breakup of the free BaS⁺ molecular ion into atomic barium and S⁺ by ωB97M-V//ωB97X-D3(BJ) (remark: not checked against measurements) => fragmentation energy at 0 K 8.46 eV